formula	space group	system	theory	remark	result
titanium disilicide (TiSi₂)	Cmcm, #63	0.2 at.% excess Si	RPBE + transition-state theory with r2SCAN vibrations	the same calculation in r2SCAN missed its lab check on diffusion in compounds; leaves out a mechanism that could be faster; a lower path may exist	activation energy for net-transport (non-tracer) diffusion of whole formula units along the a axis at 300 °C 3.39 eV; base-10 logarithm of the formula-unit diffusion coefficient for net, non-tracer transport parallel to a, in cm²/s, at 100 °C -45.8; base-10 logarithm of the formula-unit diffusion coefficient for net, non-tracer transport parallel to a, in cm²/s, at 300 °C -29.9; base-10 logarithm of the formula-unit diffusion coefficient for net, non-tracer transport parallel to a, in cm²/s, at 400 °C -25.4
hafnium monosilicide (HfSi)	Pnma, #62	stoichiometric crystal	RPBE + transition-state theory with r2SCAN vibrations	the same calculation in r2SCAN missed its lab check on diffusion in compounds; a lower path may exist	E_a of the formula-unit net-transport diffusivity (not tracer) at 300 °C, ∥ c 5.51 eV; base-10 logarithm of the formula-unit diffusion coefficient for net, non-tracer transport parallel to c, in cm²/s, at 100 °C -74.1; base-10 logarithm of the formula-unit diffusion coefficient for net, non-tracer transport parallel to c, in cm²/s, at 300 °C -48.2; base-10 logarithm of the formula-unit diffusion coefficient for net, non-tracer transport parallel to c, in cm²/s, at 400 °C -41.0
Al3Ni	Pnma	0.2 at.% excess Al	PBEsol + transition-state theory with r2SCAN vibrations	the same calculation in r2SCAN missed its lab check on diffusion in compounds; leaves out a mechanism that could be faster; a lower path may exist	activation energy for net-transport (non-tracer) diffusion of whole formula units along the a axis at 300 °C 2.61 eV; base-10 logarithm of the formula-unit diffusion coefficient for net, non-tracer transport parallel to a, in cm²/s, at 100 °C -36.6; base-10 logarithm of the formula-unit diffusion coefficient for net, non-tracer transport parallel to a, in cm²/s, at 300 °C -24.2; base-10 logarithm of the formula-unit diffusion coefficient for net, non-tracer transport parallel to a, in cm²/s, at 400 °C -20.8
titanium trialuminide (Al₃Ti)	I4/mmm, #139	0.2 at.% excess Al, D022 structure	RPBE + transition-state theory with r2SCAN vibrations	the same calculation in r2SCAN missed its lab check on diffusion in compounds	in-plane (basal) diffusion activation energy Q at 300 °C for net transport of entire formula units (not tracer diffusion) 2.98 eV; common logarithm of the basal-plane net-transport diffusivity (not the tracer value) of whole formula units in cm²/s at 100 °C -41.9; common logarithm of the basal-plane net-transport diffusivity (not the tracer value) of whole formula units in cm²/s at 300 °C -27.8; common logarithm of the basal-plane net-transport diffusivity (not the tracer value) of whole formula units in cm²/s at 400 °C -23.9
Al₃Ni₅	Cmmm, #65	0.2 at.% excess Al, with the a axis shorter than b	r2SCAN + transition-state theory with r2SCAN vibrations	this method missed its lab check on diffusion in compounds; a lower path may exist	E_a of the formula-unit net-transport diffusivity (not tracer) at 300 °C, ∥ c 3.08 eV; base-10 logarithm of the formula-unit diffusion coefficient for net, non-tracer transport parallel to c, in cm²/s, at 100 °C -41.7; base-10 logarithm of the formula-unit diffusion coefficient for net, non-tracer transport parallel to c, in cm²/s, at 300 °C -27.7; base-10 logarithm of the formula-unit diffusion coefficient for net, non-tracer transport parallel to c, in cm²/s, at 400 °C -23.7; D_0,c(formula unit), net transport, not tracer 0.2 cm²/s; diffusional activation volume, net transport of stoichiometric formula units rather than tracer, c direction 0.79 atomic volumes
rhodium monosilicide (RhSi)	Pnma, #62	0.2 at.% excess Si	PBEsol + transition-state theory with r2SCAN vibrations	the same calculation in r2SCAN missed its lab check on diffusion in compounds; a lower path may exist	E_a of the formula-unit net-transport diffusivity (not tracer) at 300 °C, ∥ b 2.93 eV; log10 D_b of whole formula units (D_b in cm²/s, net transport along b, not tracer) at 100 °C -43.7; log10 D_b of whole formula units (D_b in cm²/s, net transport along b, not tracer) at 300 °C -29.9; log10 D_b of whole formula units (D_b in cm²/s, net transport along b, not tracer) at 400 °C -26.1
scandium trialuminide (Al₃Sc)	Pm3̄m, #221	0.2 at.% excess Sc	RPBE + transition-state theory with r2SCAN vibrations	the same calculation in r2SCAN missed its lab check on diffusion in compounds; a lower path may exist	E_a(D_f.u., 300 °C) for net transport of whole formula units, non-tracer 1.68 eV; log10 of the mass-transport (not tracer) diffusion coefficient of whole formula units in cm²/s at 100 °C -26.5; log10 of the mass-transport (not tracer) diffusion coefficient of whole formula units in cm²/s at 300 °C -18.5; log10 of the mass-transport (not tracer) diffusion coefficient of whole formula units in cm²/s at 400 °C -16.3
AlCu	C2/m, #12	0.2 at.% excess Cu, cell with β = 125°	r2SCAN + transition-state theory with r2SCAN vibrations	this method missed its lab check on diffusion in compounds; leaves out a mechanism that could be faster; a lower path may exist	E_a of the formula-unit net-transport diffusivity (not tracer) at 300 °C, ∥ b 1.69 eV; log10 D_b of whole formula units (D_b in cm²/s, net transport along b, not tracer) at 100 °C -24.9; log10 D_b of whole formula units (D_b in cm²/s, net transport along b, not tracer) at 300 °C -16.9; log10 D_b of whole formula units (D_b in cm²/s, net transport along b, not tracer) at 400 °C -14.7; Arrhenius prefactor for net mass transport of formula units along [010], non-tracer diffusivity 0.007 cm²/s; pressure-derived activation volume V_a of the formula-unit mass-transport diffusivity (non-tracer), along [010] 0.07 atomic volumes